Q: What does DFT (PBEsol) give for Sr2TeSe (P4/mmm)?
A: The polycrystalline transverse sound velocity is 2.278 km/s and the Debye temperature (elastic) is 234.1 K.